First-principles data

formula	space group	system	functional	result
cubic CaCd2La	Fm-3m, #225	-	r²SCAN	mean density of states in a window of roughly ±0.2 eV centred on EF 0.644 states/eV per atom; average electron speed at the Fermi level 5.040 10⁵ m/s; Voigt–Reuss–Hill shear modulus 23.93 GPa; Hill-averaged Young's modulus 60.62 GPa; elastic stiffness constant C11 63.52 GPa; elastic stiffness constant C12 33.14 GPa
hexagonal Zr6BSi2	P-62m, #189	-	BLYP	mean density of states in a window of roughly ±0.2 eV centred on EF 0.861 states/eV per atom
monoclinic In8SnPb	C2/m, #12	-2.4% biaxial strain in the (010) plane	optB88-vdW	mean density of states in a window of roughly ±0.2 eV centred on EF 0.453 states/eV per atom
cubic NiGe	P213, #198	-	rMGGAC	mean density of states in a window of roughly ±0.2 eV centred on EF 0.384 states/eV per atom
half-Heusler MgCuSb	-	-	BEEF-vdW	mean density of states in a window of roughly ±0.2 eV centred on EF 0.159 states/eV per atom
hexagonal ScAgAl	P-6m2, #187	-	vdW-DF3-opt1	mean density of states in a window of roughly ±0.2 eV centred on EF 0.783 states/eV per atom; average electron speed at the Fermi level 4.035 10⁵ m/s
tetragonal ZrGaAl	P4/nmm, #129	-	LAK	mean density of states in a window of roughly ±0.2 eV centred on EF 0.375 states/eV per atom
hexagonal Be5Ti	P6/mmm, #191	on the lattice of Be5Hf	WC	mean density of states in a window of roughly ±0.2 eV centred on EF 0.343 states/eV per atom